When SrPdSn₂Ge (space group I4mm) is calculated with DFT-r2SCAN, the states at the Fermi level is 0.30 per eV per atom. When CrMn₂Co (space group P4/mmm) is calculated with DFT-r2SCAN, the states at the Fermi level is 0.23 per eV per atom. We ran DFT-r2SCAN on YIrSb (space group Pnma) and found that its states at the Fermi level is 0.43 per eV per atom. When YSc₅ (space group Cm) is calculated with DFT-r2SCAN, the states at the Fermi level is 0.86 per eV per atom. We ran DFT-r2SCAN on Sr₃Ag₄Au₄ (space group Immm) and found that its states at the Fermi level is 0.32 per eV per atom. When Sc₄Ru₂PdZn (space group R3̄m) is calculated with DFT-r2SCAN, the states at the Fermi level is 0.55 per eV per atom. When Sc₁₂MgIn₃ (space group P4/mmm) is calculated with DFT-r2SCAN, the states at the Fermi level is 0.73 per eV per atom. We ran DFT-r2SCAN on NiPt₁₂Cu₃ (space group P4/mmm) and found that its states at the Fermi level is 0.81 per eV per atom.